DFT results

P63mc phase of AlN incorporating 1.3×10²¹ Pb atoms per cm³ in place of 2.78% of its Al atoms, periodic charge-neutral doping, pristine r2SCAN lattice constants, SOC not included by TASK on r²SCAN geometries (remark: not checked against measurements) → shift of the valence band edge on doping (aligned at the host's cores) 0.000 eV, spectral weight kept by the valence band edge 84 %, share of the valence band edge on Pb 1.6 %, spin splitting of the valence band edge (minority minus majority) 0.075 eV
heavily germanium-doped BAs (F-43m, 2.3×10²¹ dopant atoms/cm³ on 6.25% of the boron sites), periodic charge-neutral doping, pristine r2SCAN lattice constants, SOC not included by LAK on r²SCAN geometries (remark: not checked against measurements) → shift of the valence band edge on doping (aligned at the host's cores) -0.052 eV, spectral weight kept by the valence band edge 98 %, share of the valence band edge on Ge 4.2 %, shift of the conduction band edge on doping (aligned at the host's cores) -0.217 eV, spectral weight kept by the conduction band edge 94 %, share of the conduction band edge on Ge 9.1 %
heavily zinc-doped AlAs (F-43m, 1.4×10²¹ dopant atoms/cm³ on 6.25% of the aluminum sites), periodic charge-neutral doping, pristine r2SCAN lattice constants, SOC not included by LAK on r²SCAN geometries (remark: not checked against measurements) → shift of the valence band edge on doping (aligned at the host's cores) 0.188 eV, spectral weight kept by the valence band edge 90 %, share of the valence band edge on Zn 5.2 %, shift of the conduction band edge on doping (aligned at the host's cores) 0.118 eV, spectral weight kept by the conduction band edge 99 %, share of the conduction band edge on Zn 2.6 %
GaAs (space group F-43m) doped with 3.4×10²⁰ cm⁻³ Ca occupying 1.56% of the Ga sublattice, periodic charge-neutral doping, pristine r2SCAN lattice constants, SOC not included by DFT-r2SCAN (remark: not checked against measurements) → shift of the valence band edge on doping (aligned at the host's cores) 0.042 eV, spectral weight kept by the valence band edge 90 %, share of the valence band edge on Ca 2.1 %, shift of the conduction band edge on doping (aligned at the host's cores) 0.029 eV, spectral weight kept by the conduction band edge 95 %, share of the conduction band edge on Ca 0.0 %
GaSb (F-43m) with Zn on 6.25% of the Ga sites (1.1×10²¹ cm⁻³), periodic array of neutral dopants, at the undoped r2SCAN+rVV10 lattice, no spin-orbit coupling by LAK on r²SCAN geometries (remark: not checked against measurements) → shift of the valence band edge on doping (aligned at the host's cores) 0.125 eV, spectral weight kept by the valence band edge 98 %, share of the valence band edge on Zn 2.2 %, shift of the conduction band edge on doping (aligned at the host's cores) 0.121 eV, spectral weight kept by the conduction band edge 95 %, share of the conduction band edge on Zn 1.3 %
Zn2SnO4 (P4122) with substitutional Zr_Sn on 6.25% of Sn sites, 7.7×10²⁰ /cm³, periodic charge-neutral doping, pristine r2SCAN lattice constants, SOC not included by DFT-r2SCAN (remark: not checked against measurements) → shift of the valence band edge on doping (aligned at the host's cores) -0.005 eV, spectral weight kept by the valence band edge 99 %, share of the valence band edge on Zr 0.0 %, shift of the conduction band edge on doping (aligned at the host's cores) 0.084 eV, spectral weight kept by the conduction band edge 97 %, share of the conduction band edge on Zr 0.4 %
3C-SiC (F-43m) with Mg on 3.12% of the C sites (1.5×10²¹ cm⁻³), periodic array of neutral dopants, at the undoped r2SCAN lattice, site symmetry 3m, no spin-orbit coupling by HSE06 on r²SCAN geometries (remark: not checked against measurements; another form is close in energy, and other methods may prefer it) → shift of the valence band edge on doping (aligned at the host's cores) -0.182 eV, spectral weight kept by the valence band edge 79 %, share of the valence band edge on Mg 0.3 %, shift of the conduction band edge on doping (aligned at the host's cores) 0.013 eV, spectral weight kept by the conduction band edge 88 %, share of the conduction band edge on Mg 2.9 %
heavily carbon-doped BAs (F-43m, 2.3×10²¹ dopant atoms/cm³ on 6.25% of the arsenic sites), periodic charge-neutral doping, pristine r2SCAN lattice constants, SOC not included by LAK on r²SCAN geometries (remark: not checked against measurements) → shift of the valence band edge on doping (aligned at the host's cores) 0.141 eV, spectral weight kept by the valence band edge 96 %, share of the valence band edge on C 3.7 %, shift of the conduction band edge on doping (aligned at the host's cores) 0.136 eV, spectral weight kept by the conduction band edge 98 %, share of the conduction band edge on C 0.6 %